[DFT-r2SCAN] Lu1 O6 V2 (C2/m): net magnetic moment μ = 0.11 μB/atom
[DFT-PBEsol] Cr5 Te4 (I4/m): net magnetic moment μ = 0.01 μB/atom
[DFT-r2SCAN] Ca1 Fe1 N2 Sr1 (C2/m), ε = -2.25% along [100], all other strain components zero: net magnetic moment μ = 0.00 μB/atom
[WC] Br3 Rb1 V1 (P6_3/mmc): net magnetic moment μ = 0.60 μB/atom
[DFT (LDA)] Hf1 O8 Ti2 V1 (C222), (100) biaxial strain, ε = +1.6%: net magnetic moment μ = 0.08 μB/atom
[DFT-r2SCAN] O6 Ru1 Ti2 (P312), (0001) biaxial strain, ε = +0.75%: net magnetic moment μ = 0.22 μB/atom
[DFT-PBEsol] Cd1 Mn1 Te2 (Cm), under biaxial strain of +2% in the (001) plane, other dimensions fixed: net magnetic moment μ = 0.00 μB/atom
[DFT-r2SCAN] Co1 Fe6 Ni1 Pt2 (P4mm), pressurized to 7.5 GPa: net magnetic moment μ = 2.09 μB/atom